| compound | space group | system | functional | result |
|---|---|---|---|---|
| MoSTe | R3m | - | PBE+D3(BJ) | a-axis length 3.264 Å; length of lattice vector c 19.29 Å; theoretical density 7.154 g/cm³; average nearest-neighbor distance ⟨d_NN⟩ 2.520 Å |
| GeSi4 | R3m | +0.75% biaxial strain in the (0001) plane | PBEsol | hole eff. mass (directional harmonic avg.) 0.206 m₀; total energy per atom referenced to zero strain 1.402 meV atom⁻¹; mean in-plane stress σ_∥ (positive = tensile) 1.510 GPa |
| AsSb3 | R-3m, #166 | - | PET-OMAD-S (machine-learned potential) | mean atomic volume 27.7 Å3/atom |
| In2B2N3As | Pmm2 | - | rVV10 | E_f 0.71 eV atom⁻¹ |